DFT results

1. CsYP2S7 [P21/c]: r2SCAN+rVV10 ΔH_f -1.09 eV per atom
2. silver hafnium titanium sulfide Ag2HfTi2S6 [P-31m]: r2SCAN ΔH_f -1.25 eV per atom
3. Hf-Ti-Ru compound HfTi4Ru5 [P4/mmm], 99Ru Mössbauer spectrum: r2SCAN average Mössbauer isomer shift (IS) referenced to ruthenium metal 0.00 mm/s
4. Y3Zn4In2 [C2/m]: r2SCAN DOS at E_F 0.54 per eV per atom